Simulation summary

* PbCd3Se2S2 in C2, +3% shear strain between [001] and [010]: DFT-PBEsol ε(0) 11.7
* PtAg2 in Cmcm, orthorhombic: DFT (r2SCAN) lattice parameter a 8.514 Å, lattice parameter b 4.994 Å, unit-cell edge length c 4.671 Å, density 13.74 g/cc, average distance from each atom to its closest neighbor 2.775 Å
* Rb2SiCl6 in Fm-3m, cubic: DFT-PBEsol frequency of the lowest Γ-point optical mode (negative values denote imaginary frequencies) 52.58 cm⁻¹, mean electronic dielectric constant ε∞ 2.872, directionally averaged long-wavelength refractive index 1.695, ne − no 0.000
* Ba2Zn4Al2SiGe in Amm2, -0.75% uniaxial strain along [001]: r2SCAN+SOC calculated band gap 0.00 eV